[r²SCAN] orthorhombic Fe3B: highest magnetic moment on any atom = 2.68 μ_B, magnetisation μ0M = 2.11 T, magnetic energy difference ΔE = E_other − EFM (lowest-energy other order) = 219 meV per magnetic atom [expt.: Fe3B (phase not stated): saturation magnetisation 1.6 T (spontaneous magnetisation, approximate)]
[r²SCAN] orthorhombic zirconium manganese silicide Zr3Mn4Si4 (Immm, orthorhombic): highest magnetic moment on any atom = 2.97 μ_B, magnetisation μ0M = 0.00 T, spin polarization ratio at the Fermi energy (absolute value) = 0.00 %, magnetic energy difference ΔE = E_other − EFM (lowest-energy other order) = -67 meV per magnetic atom
[r²SCAN] rhombohedral manganese iridium bromide MnIrBr6 (R-3, rhombohedral): highest magnetic moment on any atom = 4.37 μ_B, magnetisation μ0M = 0.23 T, spin polarization ratio at the Fermi energy (absolute value) = 86 %, magnetic energy difference ΔE = E_other − EFM (lowest-energy other order) = 30 meV per magnetic atom
[r²SCAN] tetragonal manganese boride Mn5B3 (I4/mcm, tetragonal): highest magnetic moment on any atom = 2.22 μ_B, magnetisation μ0M = 1.38 T, spin polarization ratio at the Fermi energy (absolute value) = 35 %, magnetic energy difference ΔE = E_other − EFM (lowest-energy other order) = 59 meV per magnetic atom
[r2SCANh] monoclinic lutetium molybdenum oxide LuMoO4 (P2/c, monoclinic): highest magnetic moment on any atom = 0.46 μ_B, magnetisation μ0M = 0.00 T, magnetic energy difference ΔE = E_other − EFM (lowest-energy other order) = -7 meV per magnetic atom
[r²SCAN] monoclinic lithium nickel oxide LiNiO2 (C2/m, monoclinic) (remark: the magnetic order is undecided): highest magnetic moment on any atom = 0.84 μ_B, magnetisation μ0M = 0.35 T, spin polarization ratio at the Fermi energy (absolute value) = 100 %, magnetic energy difference ΔE = E_other − EFM (lowest-energy other order) = 1 meV per magnetic atom
[r2SCAN+U] orthorhombic strontium iron oxide Sr2Fe2O5 (Ima2, orthorhombic): highest magnetic moment on any atom = 3.89 μ_B, magnetisation μ0M = 0.00 T, magnetic energy difference ΔE = E_other − EFM (lowest-energy other order) = -238 meV per magnetic atom [expt.: Sr2Fe2O5 (Pnma): ordered moment 4.5 μB (for Fe, 77 K)]
[vdW-DF-cx] orthorhombic barium indium oxide Ba4InO (Cmcm, orthorhombic) (remark: the magnetic order is undecided): highest magnetic moment on any atom = 0.05 μ_B, magnetisation μ0M = 0.06 T, spin polarization ratio at the Fermi energy (absolute value) = 45 %
[r²SCAN] NaMn3S6 (P-3m1): highest magnetic moment on any atom = 3.42 μ_B, magnetisation μ0M = 0.62 T, spin polarization ratio at the Fermi energy (absolute value) = 100 %, magnetic energy difference ΔE = E_other − EFM (lowest-energy other order) = 6 meV per magnetic atom
[r2SCAN+rVV10] orthorhombic intermetallic Sc4MgIn3 (Pmma, orthorhombic): highest magnetic moment on any atom = 0.27 μ_B, magnetisation μ0M = 0.00 T, spin polarization ratio at the Fermi energy (absolute value) = 0.00 %, magnetic energy difference ΔE = E_other − EFM (lowest-energy other order) = -7 meV per magnetic atom
[r²SCAN] orthorhombic calcium iridium oxide Ca2IrO3 (Immm, orthorhombic): highest magnetic moment on any atom = 0.30 μ_B, magnetisation μ0M = 0.08 T, spin polarization ratio at the Fermi energy (absolute value) = 22 %, magnetic energy difference ΔE = E_other − EFM (lowest-energy other order) = 5 meV per magnetic atom
[r2SCAN+rVV10] tetragonal sodium cobalt arsenide NaCoAs (P4/nmm, tetragonal) (remark: the magnetic order is undecided): highest magnetic moment on any atom = 1.11 μ_B, magnetisation μ0M = 0.00 T, spin polarization ratio at the Fermi energy (absolute value) = 0.00 %, magnetic energy difference ΔE = E_other − EFM (lowest-energy other order) = -2 meV per magnetic atom